{"compound": "Sc4Ta3N5", "space_group": "P-3m1", "method": "PBEsol", "ρ_calc [g/cm3]": 9.00, "total density of states (TDOS) at E_F [per eV per atom]": 0.22}